With r²SCAN, we obtain for cubic YOH (F-43m) a formation energy of -2.5 eV/atom.
Calculations on Co1 Pd2 Si4 Zr1 (Pm) with OFR2 (remark: doubtful: it includes the strain energy of another functional's geometry) yield a formation energy of -0.5 eV/atom.